Formula; Space group; Case; Method; Remark; Electronic density of states near the Fermi level (within about 0.4 eV) [states/eV per atom]
Al₃Cu₄Zn; No. 51; In substituting for Al (site 1 of 3), 1/12 substitution; HSE03; -; 0.186
Ca2CuO3; Immm; -; PBEsol; -; 0.127
C₃Ta₂TiV; No. 160; neutral vanadium-on-Ta antisite defect (site 2 of 2), calculated in a cell of 28 atoms; PBEsol; -; 0.557
AlHfNiPd; No. 164; neutral native Al interstitial, calculated in a cell of 32 atoms; r2SCAN; -; 0.467
Zr4GaPN2; P-6m2; -; r2SCAN+SOC; -; 0.292
BaRh₄Si₄; No. 87; As substituting for Si, 1/12 substitution; HSE12; -; 0.231
L11 PtCu; R-3m; Cd substituting for Pt, 12.5% Cd; r2SCAN+SOC; -; 0.479
In₃RuY₂; No. 194; -; HSE06; -; 0.412
Bi₃OSe₃; No. 176; Cl substituting for O, 1/4 substitution; PBEsol; doubtful; 0.289
NSc₂TiZn; No. 123; -; WC; -; 0.604
AlCuPdRh; No. 216; neutral Rh vacancy, calculated in a cell of 32 atoms; optB86b-vdW; -; 0.316
Pt₅Se₈Te₂; No. 164; S substituting for Se (site 3 of 4), 1/24 substitution; r2SCAN+D3(BJ); -; 0.272